Simulation summary

r2SCAN+rVV10, harmonic predicts that Bi2SbTe3 (#164) has a single-axis r.m.s. atomic displacement √⟨u²⟩ of Sb at T = 298 K (r2SCAN with van der Waals correction) of 0.1209 Å.
r2SCAN+rVV10, harmonic predicts that ordered InSb0.25As0.75 (#215) has a single-axis r.m.s. atomic displacement √⟨u²⟩ of Sb at T = 298 K (r2SCAN with van der Waals correction) of 0.1064 Å.